DFT results

Q: What does r2SCAN give for IrPdGe2 [Pmc21]?
A: The avg. Bader vol. (Ir) is 18.7 Å3, the avg. Bader vol. (Pd) is 16.9 Å3 and the avg. Bader vol. (Ge) is 13.9 Å3.

Q: What does r2SCAN give for LaRhSi [P21/c]?
A: The avg. Bader vol. (La) is 22.2 Å3, the avg. Bader vol. (Rh) is 22.7 Å3 and the avg. Bader vol. (Si) is 19.1 Å3.